{"formula": "Na₂TlInBr₄", "sg": "P2/m", "xc": "DFT-r2SCAN", "total (electronic + ionic) dielectric constant": 14.4}
{"formula": "Na3IF2", "sg": "P-3m1", "xc": "SOGGA11", "total (electronic + ionic) dielectric constant": 11.3}
{"formula": "AlPSe₄", "sg": "I4̄", "xc": "DFT-PBEsol", "total (electronic + ionic) dielectric constant": 10.0}
{"formula": "MgCd3F8", "sg": "Immm", "xc": "DFT-r2SCAN", "total (electronic + ionic) dielectric constant": 6.9}